Ge-doped monoclinic HfO2 (P21/c) with 25% of cation sites substituted, stress-free, one quasi-random Hf24Ge8O64 cell by r2SCAN+rVV10 (remark: the monoclinic phase is strongly distorted) -> mean Born effective charge of Ge 4.37 e, mean Born effective charge of Hf 5.12 e, mean Born effective charge of O -2.47 e
monoclinic P21/c phase of ZrO2 with 6.25 cat.% Ge and an uncompensated O-vacancy site fraction of 1.56%, stress-free, one quasi-random Zr30Ge2O63 cell by r2SCAN+rVV10 -> mean Born effective charge of Ge 3.62 e, mean Born effective charge of Zr 5.29 e, mean Born effective charge of O -2.63 e